We ran DFT-HSE06 on a C1 Cu1 Nb2 S2(11-20) slab in P3m1, #156 (d_slab = 5.0 Å) and found that its electronic DOS in a window of about ±0.2 eV centered on the Fermi energy is 0.220 states/eV per atom.